1. ZrNbMn (space group I4mm): DFT (r2SCAN) ΔEf 0.08 eV/atom
2. C16H11NO3 (space group P-1): r2SCAN+rVV10 ΔEf -0.16 eV/atom
3. KH3Cl4 (space group R-3c): DFT (r2SCAN) ΔEf -1.02 eV/atom
4. Ba2Mg6Ge3 (space group P-62m): DFT (r2SCAN) ΔEf -0.40 eV/atom